Computed values

BaTaO3 (Pm-3m) | r2SCAN | shear modulus μ: 101 GPa | E-modulus: 258 GPa
La3CSb (P63/mmc) | r2SCAN | shear modulus μ: 25 GPa | E-modulus: 62 GPa
ScPa (No. 123) | r2SCAN+rVV10 | shear modulus μ: 41 GPa | E-modulus: 103 GPa
LaAs2 (P21/c) | r2SCAN+rVV10 | shear modulus μ: 42 GPa | E-modulus: 104 GPa
TaMnO4 (No. 14) | r2SCAN | shear modulus μ: 105 GPa | E-modulus: 271 GPa
Zn5Ir7B3 (No. 51) | r2SCAN | shear modulus μ: 95 GPa | E-modulus: 251 GPa
Sc7Ge2Te2 (Imm2) | PBEsol | shear modulus μ: 42 GPa | E-modulus: 108 GPa
MgZn2Se3 (Imm2) | r2SCAN+rVV10 | shear modulus μ: 24 GPa | E-modulus: 64 GPa
KNdTe2 (R-3m) | r2SCAN+rVV10 | shear modulus μ: 19 GPa | E-modulus: 47 GPa
cubic CoO (No. 225) | r2SCAN | shear modulus μ: 69 GPa | E-modulus: 185 GPa [observed: shear modulus 72 GPa (rock salt, single crystal, 300 K, Hill average from single-crystal constants, resonance), Young's modulus 170 GPa]
BaMg2V2O8 (I41/acd) | r2SCAN+U | shear modulus μ: 54 GPa | E-modulus: 135 GPa
Bi3Y4Te (No. 139) | r2SCAN | shear modulus μ: 37 GPa | E-modulus: 93 GPa
Al2ScGe2 (No. 164) | r2SCAN | shear modulus μ: 39 GPa | E-modulus: 100 GPa
ZnNi3Sc3 (No. 63) | r2SCAN | shear modulus μ: 37 GPa | E-modulus: 100 GPa
Ni7Fe (No. 123) | r2SCAN | shear modulus μ: 104 GPa | E-modulus: 269 GPa
Ge2SiP3 (No. 12) | r2SCAN+D4 | shear modulus μ: 26 GPa | E-modulus: 61 GPa